Computed values

With HISS, we obtain for the Ti interstitial ($\mathrm{Ti_{i}}$) in monoclinic hafnium oxide (P2$_1$/c, No. 14) (N↑ − N↓ equivalent to 1 μB at q = +3 and 0 μB at q = +2) (remark: the spin is unsure; a lower electronic state was found; such values missed their lab check) a lattice relaxation energy in charge state +3, starting from the relaxed structure of charge state +2 of 1.04 eV, a mean number of phonons emitted (Huang–Rhys factor) on relaxing in charge state +3 from the charge +2 geometry of 29, an effective harmonic phonon energy of the q = +3 potential energy curve in the +3/+2 configuration coordinate diagram of 29 meV, a lattice relaxation energy in charge state +2, starting from the relaxed structure of charge state +3 of 1.08 eV, a mean number of phonons emitted (Huang–Rhys factor) on relaxing in charge state +2 from the charge +3 geometry of 31 and an effective harmonic phonon energy of the q = +2 potential energy curve in the +3/+2 configuration coordinate diagram of 29 meV.